Simulation summary

r2SCAN-D4/SMD//B3LYP-D4 gives Si–Si bond oxidation in SiF3-SiH2SiH3 (Si cluster model) by aqueous HO2⁻ (stepwise oxidative pathway, 1 M etchant, 3 added explicit waters) (remark: this method missed its lab check; another path, with a much lower barrier, may be taken instead) a Gibbs energy barrier at 25 °C (largest rise from the reactants or any minimum reached first) of 46.2 kJ/mol and a log10 of the Eyring rate per bond in s⁻¹ (25 °C, 1 mol/L of etchant) of 4.7.
ωB97M-V/C-PCM//B3LYP-D4 gives the aqueous cleavage of the Si-H bond of SiH(CH3)2-H (a cluster model of hydrogen-rich SiC or SiCO) by OH⁻ (3 further explicit waters, etchant at 1 mol/L, associative path) (remark: this method missed its lab check) a Gibbs energy barrier at 25 °C (largest rise from the reactants or any minimum reached first) of 76.6 kJ/mol and a log10 of the Eyring rate per bond in s⁻¹ (25 °C, 1 mol/L of etchant) of -0.6.
PBE0-D3(BJ)/SMD//B3LYP-D4 predicts that H3O⁺-mediated hydrolytic cleavage of the Si–Si bond in the silicon model cluster Si(SiH3)2F-SiH3 in aqueous acid (extra explicit waters: 3, etchant: 1 M, mechanism: associative) (remark: this method missed its lab check; probably too high, as the hydronium must stay beside the bond) has a Gibbs energy barrier at 25 °C (largest rise from the reactants or any minimum reached first) of 163.7 kJ/mol and a log10 of the Eyring rate per bond in s⁻¹ (25 °C, 1 mol/L of etchant) of -15.9.
r2SCAN-D4/SMD//B3LYP-D4 gives the Ge–H oxidation reaction between the germanium model cluster GeH(GeH3)(OH)-H and H2O2 in water (stepwise oxidative pathway, 1 M etchant, 3 added explicit waters) (remark: this method missed its lab check; ωB97M-V's barriers for Ge and SiGe are far above those from measured etch rates) a Gibbs energy barrier at 25 °C (largest rise from the reactants or any minimum reached first) of 115.2 kJ/mol and a log10 of the Eyring rate per bond in s⁻¹ (25 °C, 1 mol/L of etchant) of -7.4.